Computed values

We ran RPBE on rescaled PBEsol geometries on the (153) facet of TiN [Fm$\bar{3}$m] (unreconstructed, vicinal to Ti-ended (111), lowest-energy edge termination in PBEsol at midway chemical potentials, whose least coordinated atom is Ti with 3 neighbours, with 1 more N atom per period than the crystal and its terraces would have) (remark: not checked against measurements) and found that its work function φ is 3.10 eV. Measurements on TiN (Fm-3m) find a work function of 3.75 eV.
We ran HSE06 on near-interface Al vacancy in Al$_{2}$O$_{3}$/Al$_{0.25}$Ga$_{0.75}$N(0001) (6.0 Å into the Al0.25Ga0.75N from interface 1, the Ga face, (0001), of Al0.25Ga0.75N against Al2O3, at a site bonded to 4 N) (remark: one site in one model; a metastable level; the defect moves or rebonds away from this site; this method missed its lab check) and found that its (+3/+2) charge transition level above the VBM of Al$_{0.25}$Ga$_{0.75}$N is 1.13 eV, its (+3/+2) charge transition level below the CBM of Al$_{0.25}$Ga$_{0.75}$N is 2.59 eV, its trap energy E$_{T}$ − E$_{V}$ for the +3/+2 transition, with respect to the a-Al$_{2}$O$_{3}$ valence band is 1.33 eV and its E$_{c}$ − E(+3/+2), amorphous Al$_{2}$O$_{3}$ is 4.11 eV.
We ran HSE06 on a Ga vacancy near the a-Al$_{2}$O$_{3}$/a-InGaZnO$_{4}$ heterojunction (2.2 Å into the amorphous InGaZnO4 from interface 1) (remark: one site in one model; a metastable level; includes a wider rearrangement of the stack; this method missed its lab check) and found that its trap energy E$_{T}$ − E$_{V}$ for the +3/+2 transition, with respect to the a-InGaZnO$_{4}$ valence band is 1.25 eV.
When the H impurity in a Σ13 [001](510) symmetric tilt boundary of BCC W (interstitial, 1.3 solute atoms per nm²) is calculated with r²SCAN + Landauer transport (remark: this method missed its lab check on pure metals' clean boundaries; may not be converged), the change in specific resistance relative to the clean grain boundary is -0.048 fΩ m², the ASR (area-specific resistance) is 0.740 fΩ m², the R̄ is 39.4 % and the G/A (Landauer) is 0.5329 ×10¹⁵ S/m².